Simulation summary

r²SCAN gives Ga substituting for Zn in BaLaAu2Zn2 (space group P-3m1) (12.5% Ga) (remark: doubtful: differences from other cells or methods may come from unequal k-meshes, smearings or other settings) a relative variation of the volume per atom of 0.466 %.

HISS predicts that the (010) surface of Ba2Se3 (space group P-1) (4.9 Å film) has an ionization potential (IP) of 4.8 eV.